Computed values

ε-molybdic oxide, substitutional zinc on the molybdenum site, 25% Zn-doped by rVV10 -> net spin moment of the cell 4 μB, largest spin moment on one atom 1.453 μB